DFT results

(0001) face of beta-Si3N4 bearing 6.0 NH2 and 6.0 NH species per square nanometre, Cl atom (in a molecule with no bond to the surface; bonded to Cl; accepting an H bond from N) of intact adsorbed Cl2, coverage 0.67 × 10¹⁴ cm⁻² by r2SCAN+rVV10 => internuclear distance of the chlorine-chlorine bond 2.20 Å, H···acceptor distance of the hydrogen bond accepted from N 2.42 Å, height h above the top non-H atom of the adsorbate-free slab 1.2 Å